Within hybrid DFT (HSE06), Sn on In's site with added H near the interface of amorphous Al2O3 on bixbyite In2O3(001) (6.6 Å into the bixbyite In2O3 from interface 1) (remark: one site in one model; shallow levels aren't counted) is found to have a stable net charge for EF anywhere between Ev and Ec of bixbyite In₂O₃ of 2 e.